We ran r2SCAN on a neutral W interstitial in Cs2WClBr5 (I4mm) (36-atom cell, from the pure elements) and found that its energy of formation is 2.74 eV.

We ran r2SCAN+rVV10 on the point defect Ga$_\text{Ni}^{0}$ in NiGaAlO$_{4}$ (Imma) (supercell size: 28 atoms, reference: pure elements) (remark: not the ground state) and found that its energy of formation is 0.40 eV.

We ran r2SCAN on a neutral In-on-Sc antisite in Sc3Ru2In3 (P31m) (24-atom cell, from the pure elements) and found that its energy of formation is 1.31 eV.

When the point defect Rh$_\text{Ir}^{0}$ in NbIr$_{2}$Rh (P4/mmm) (supercell size: 32 atoms, reference: pure elements) is calculated with PBEsol, the energy of formation is 0.10 eV.

We ran r2SCAN+SOC on the point defect Vac$_\text{P}^{0}$ (9-fold site) in ScRu$_{6}$P$_{4}$ (P$\bar{6}$m2) (supercell size: 33 atoms, reference: pure elements) and found that its energy of formation is 5.01 eV.

We ran r2SCAN on a neutral Al vacancy in Pt7Al (Fm-3m) (32-atom cell, Al-rich) (remark: doubtful) and found that its energy of formation is 2.77 eV.

We ran LDA on the point defect Cd$_\text{i}^{0}$ in KAg$_{3}$CdC$_{6}$N$_{6}$ (P312) (supercell size: 34 atoms, reference: pure elements) (remark: doubtful: it includes the strain energy of another functional's geometry) and found that its energy of formation is 1.10 eV.

When the point defect Al$_\text{Ga}^{0}$ in GaAl$_{3}$N$_{4}$ (I$\bar{4}$2m) (supercell size: 40 atoms, reference: pure elements) is calculated with optB86b-vdW (remark: doubtful: it includes the strain energy of another functional's geometry), the energy of formation is -1.93 eV.

We ran PBEsol on the point defect Cu$_\text{Au}^{0}$ (site 1 of 5) in MnAu$_{12}$Cu$_{3}$ (P4/mmm) (supercell size: 32 atoms, reference: pure elements) and found that its energy of formation is 0.18 eV.

We ran MACE-MPA-0+D3(BJ) (machine-learned potential) on the point defect N$_\text{i}^{0}$ in VNCl$_{4}$ (P$\bar{1}$) (supercell size: 36 atoms, reference: pure elements) and found that its energy of formation is 0.89 eV.

When a neutral Hf vacancy (next to 2 S and 4 Se) in Hf3ZrS2Se6 (P1) (36-atom cell, from the pure elements) is calculated with TM (remark: doubtful: it includes the strain energy of another functional's geometry), the energy of formation is 7.08 eV.

We ran r2SCAN+rVV10 on a neutral Pt vacancy (site 3 of 4) in Pt4SSe6Te (Cm) (24-atom cell, from the pure elements) and found that its energy of formation is 3.33 eV.

We ran PET-MAD-S 1.6 (machine-learned potential) on the point defect Ag$_\text{Pd}^{0}$ in Sr$_{5}$Pd$_{2}$Ag (Fmmm) (supercell size: 32 atoms, reference: pure elements) and found that its energy of formation is 0.84 eV.

We ran HSE06 on the point defect Vac$_\text{Ti}^{0}$ in Zr$_{3}$TiN$_{4}$ (P$\bar{1}$) (supercell size: 32 atoms, reference: pure elements) (remark: doubtful: it includes the strain energy of another functional's geometry) and found that its energy of formation is 2.44 eV.

We ran rVV10 on the point defect Sn$_\text{Ta}^{0}$ (site 2 of 2) in Ta$_{3}$Sn (P4/mmm) (in the tantalum-rich limit, using a cell of 32 atoms) (remark: doubtful: it includes the strain energy of another functional's geometry) and found that its energy of formation is 0.68 eV.

When the point defect Hf$_\text{Ru}^{0}$ in HfRuNiSi$_{2}$ (I$\bar{4}$m2) (supercell size: 25 atoms, reference: pure elements) is calculated with BEEF-vdW (remark: doubtful: it includes the strain energy of another functional's geometry), the energy of formation is 2.19 eV.